vacancy-compensated Na-doped wurtzite ZnO (Na on 8.33% of cation sites, vacancies on 4.17% of O sites), fully relaxed, single Zn$_{44}$Na$_4$O$_{46}$ SQS, single domain by PBEsol (remark: the same calculation in r2SCAN+rVV10 missed its lab check; the gap is narrow, which makes responses unsure) => piezoelectric constant d33 12.8 pm/V, piezoelectric constant d31 -6.4 pm/V, piezoelectric constant d15 -15.0 pm/V, piezoelectric constant d33,f of a clamped film (along c) 6.54 pm/V